DFT results

matlockite (PbClF) (P4/nmm) by an optimally tuned hybrid (PBE-based, with a spin-orbit correction) => calculated E_g^dir − E_g (optimally tuned hybrid) 0.09 eV
Al2TeS4 (I4/m, no. 87) by an optimally tuned hybrid (PBE-based, with a spin-orbit correction) => calculated E_g^dir − E_g (optimally tuned hybrid) 0.29 eV
SnAlLuO5 (Pbam, no. 55) by an optimally tuned hybrid (PBE-based, with a spin-orbit correction) => calculated E_g^dir − E_g (optimally tuned hybrid) 0.10 eV
ScBiKr2F6 (Fm-3m, no. 225) by an optimally tuned hybrid (PBE-based, with a spin-orbit correction) => calculated E_g^dir − E_g (optimally tuned hybrid) 0.00 eV